Calculated properties

Crystal  System  Method  Remark  Result
HCl on the Si-terminated (111) surface of C54-phase TiSi$_{2}$  -  rev-vdW-DF2  -  adsorption zero-point energy difference, adsorbed minus free state 0.02 eV; total net Bader charge summed over the adsorbate atoms -0.08 e; adsorption-induced work function change at a coverage of one adsorbate per 1.36 nm² 0.26 eV; highest-frequency harmonic mode of the adsorbate 2537 cm⁻¹
beta-silicon nitride  B replacing Si (B$_\text{Si}$), charge -1, Cs symmetry, local vibrational mode: the 2nd highest of 3, mostly of atoms other than the defect's B, in a phonon gap  PBEsol at r²SCAN's lattice  its lab check passed, but had no case like this  ω$_{harm}$ 794 cm⁻¹
low-density amorphous InGaZnO$_{4}$ (5.53 g/cm³)  O atom (bonded to 2 In and 1 Zn; 1.83 Å from the defect) at an O vacancy holding one H (charge +1; as H on metal; the missing O was bonded to 3 In and 1 Zn; nearest metals In at 1.8 Å, In at 2.5 Å, In at 2.8 Å, In at 2.9 Å and Zn at 3.0 Å)  LAK on r²SCAN geometries  such values missed their lab check; a learned potential made the glass  C_Q (e²qQ/h) of ¹⁷O 4.43 MHz
amorphous SiO2 with 4.1 OH per nm²  reaction [C2H2N3]* + HfCl4 → Cl* + [C2H2N3]HfCl3 at a full inhibitor layer of 1,2,4-triazole (bound by triazole + OH* → C2H2N3* + H2O; 3.4 per nm²), 1.45 nm² cell, gas at 10 Pa  transition-state theory on optB88-vdW//r²SCAN+rVV10  not checked against measurements; an unconfirmed saddle; one patch of a glass that a learned potential made; the slab has a lower form; with estimated vibrations  Arrhenius activation energy at 250 °C, relative to the adsorbed state 1.73 eV; common logarithm of the forward reaction rate coefficient (per second, from the adsorbed state) at 250 °C -3.5; base-10 logarithm of the reverse rate coefficient in s⁻¹ at 250 °C 4.1; log10 of the reaction probability at 250 °C -6.5
gaseous HfCp(NMe2)3  name: (cyclopentadienyl)tris(dimethylamido)hafnium  PBE0-D3(BJ)//ωB97X-D3(BJ)  not checked against measurements  first vertical ionization energy 6.80 eV; adiabatic ionisation energy 6.56 eV
dissociative electron attachment to gas-phase GaF$_{2}$Br yielding F⁻ and GaFBr  -  r²SCAN-D4//ωB97X-D3(BJ)  not checked against measurements  thermodynamic threshold energy at 0 K 1.76 eV
5-atom Mg nucleus on a W(110) substrate  unreacted with the surface  RPBE  the same calculation in r2SCAN+rVV10 missed its lab check  energy of the heaped or upright form less the flat-lying form 1.21 eV
amorphous mixed oxide of indium, gallium and zinc in the atomic proportions 2:1:2  O atom (neighbours Zn at 1.93 Å (which has 4 O), In at 2.09 Å (5 O), In at 2.14 Å (6 O); 2.01 Å from the defect) at an O vacancy (charge +2; the missing O was bonded to 2 In and 2 Zn; nearest metals Zn at 1.8 Å, In at 2.3 Å, Zn at 2.9 Å, In at 2.9 Å and Zn at 3.2 Å), convolved with a 1 eV broadening function, energies calibrated on the observed peak of ZnO  r²SCAN with a full core hole  such values missed their lab check; a learned potential made the glass  O K-edge NEXAFS peak position (5th of 6) 542.9 eV; O K-edge NEXAFS peak position (6th of 6) 547.0 eV
gaseous MoBr(CO)3⁺  triplet, cation of: bromotricarbonylmolybdenum  PBE0-D3(BJ)//ωB97X-D3(BJ)  the singlet is spin-contaminated, so the true gap is probably about twice this  singlet–triplet splitting ΔE$_{ST}$ (singlet minus triplet, no ZPE) 0.21 eV
the aqueous cleavage of the P-O bond of [PH(O)2-OCH2CH3]⁻ by acid hydrolysis with H3O⁺  3 further explicit waters, etchant at 1 mol/L, direct path with no adduct  DLPNO-CCSD(T)/CBS//B3LYP-D4 plus ωB97M-V/SMD solvation  this method missed its lab check  overall free-energy barrier ΔG‡ (25 °C, largest climb from the reactants or any earlier minimum) 108.3 kJ/mol; lg(k/s⁻¹) per bond from Eyring theory at 25 °C and c(etchant) = 1 mol/L -6.2
Si-doped polar orthorhombic (Pca2_1) Hf$_{0.5}$Zr$_{0.5}$O$_{2}$ with Si on 6.25% of the cation sites and uncompensated vacancies on 3.12% of the O sites  fully relaxed Hf$_{15}$Zr$_{15}$Si$_{2}$O$_{62}$ supercell, one special quasi-random structure  HSE06 on r²SCAN+rVV10 geometries  not checked against measurements; the polar phase is strongly distorted  calculated energy band gap (counting any defect levels) 2.20 eV
gas-phase dissociative electron attachment e⁻ + Me2NNH2 → NMe2⁻ + NH2  parent molecule: 1,1-dimethylhydrazine  r²SCAN-D4//ωB97X-D3(BJ)  not checked against measurements  thermodynamic threshold energy at 0 K 1.84 eV
amorphous In-Ga-Zn oxide (In:Ga:Zn = 10:1:1)  O atom (bonded to 3 In; 3.21 Å from the defect) at interstitial H (charge -1; as a hydroxyl; nearest metals Ga at 2.4 Å, In at 2.8 Å, In at 3.0 Å, In at 3.1 Å and In at 3.1 Å)  r²SCAN  not checked against measurements; a learned potential made the glass; metals trap two of the electrons, and in HSE06 such forms are almost never as stable as charge +1; includes a lasting rearrangement of the glass; without the cell's charged background, about 0.2 eV higher per unit of positive charge; with the core hole its sign may differ  initial-state O 1s core-level binding energy shift relative to the O average in the defect-free film -0.26 eV; O 1s binding energy shift without final-state effects, relative to the same atom in the absence of the defect -0.23 eV
O interstitial in an amorphous In-Ga mixed oxide (In:Ga = 2:1 by moles of metal)  O_a–O_b peroxo species when q = 0, r(O_a–In) = 2.12, 2.19 Å, r(O_b–In) = 2.22, 2.25, 2.35 Å  DD-PBE0  a learned potential made the glass; not checked against measurements, and a related check on crystals missed; a single hole may be bound too weakly; one site in one model  effective electron correlation energy (U) -1.43 eV
a free-standing (110) film of 8 cation layers cut from polar orthorhombic (Pca21) Hf0.5Zr0.5O2  polar axis c, Hf and Zr in alternate planes, with 3 × (O added as a peroxide) on each face per 37 Å² cell  r²SCAN+rVV10  not checked against measurements; the k-mesh can miss a band edge  E$_{vac}$ − E$_{VBM}$ at the surface with the higher E$_{vac}$ 7.51 eV; ionization potential (IP) at the face with the lower vacuum level 7.10 eV; depth of the conduction band minimum below the higher of the two surface vacuum levels 4.78 eV; EA (lower-vacuum-level face) 4.37 eV; calculated energy band gap (counting any surface states) 2.74 eV
cleavage of the Si–O bond in Si(OH)$_{3}$-OH by aqueous HF  1 further explicit water, etchant at 1 mol/L, associative path  DLPNO-CCSD(T)/CBS//B3LYP-D4 plus ωB97M-V/SMD solvation  this method missed its lab check  overall free-energy barrier ΔG‡ (25 °C, largest climb from the reactants or any earlier minimum) 86.3 kJ/mol; lg(k/s⁻¹) per bond from Eyring theory at 25 °C and c(etchant) = 1 mol/L -2.3